Calculated properties

[RPBE] Zn diffusion along the coincidence interface of Cu(111) with C-terminated 3C-SiC(-1-1-1), commensurate 13:9 interface supercell, rotated 13.9°, SiC strained -1.4%/-1.4% (remark: the same calculation in r2SCAN missed its lab check; an idealized interface): substitutional zinc energy relative to the most stable zinc state there = 0.00 eV, ΔE(Zn_Cu–V_Cu) vs. the lowest-energy Zn configuration there = 0.26 eV
[RPBE] Zn diffusion along the Σ11 (113)[1-10] symmetric tilt grain boundary in fcc Rh (remark: the same calculation in r2SCAN missed its lab check): substitutional zinc energy relative to the most stable zinc state there = 0.00 eV, ΔE(Zn_Rh–V_Rh) vs. the lowest-energy Zn configuration there = 1.27 eV